{"formula": "a free-standing (111) film of 6 cation layers cut from monoclinic (P21/c) Hf0.5Zr0.5O2", "case": "Hf and Zr in alternate planes, bare, doped with 1 Sr for Hf and 1 O vacancy per 49 Å² cell, dopants in the second cation layer", "xc": "PBEsol on r2SCAN+rVV10 geometries", "remark": "the same calculation in r2SCAN+rVV10 missed its lab check", "E_seg relative to the middle of the film (negative means favorable) [eV per Sr]": -1.200}
{"formula": "vacuum-separated ZrO₂ (1̄11) slab containing 6 cation layers and constructed from the monoclinic structure (space group P21/c)", "case": "2 H₂O adsorbed on each face and 1 Sr for Zr with 1 V_O, all per 44 Å² cell, dopants in the subsurface (second) cation layer", "xc": "PBEsol on r2SCAN+rVV10 geometries", "remark": "the same calculation in r2SCAN+rVV10 missed its lab check", "E_seg relative to the middle of the film (negative means favorable) [eV per Sr]": -0.249}
{"formula": "unsupported ultrathin film of rutile-phase TiO₂ (P42/mnm) consisting of 6 cation planes parallel to (110)", "case": "2×1, bare, 1 Sr for Ti and 1 O vacancy per cell (38 Å²), dopants in the cation layer just beneath the outermost one", "xc": "r2SCAN on r2SCAN+rVV10 geometries", "remark": "the same calculation in r2SCAN+rVV10 missed its lab check", "E_seg relative to the middle of the film (negative means favorable) [eV per Sr]": -0.342}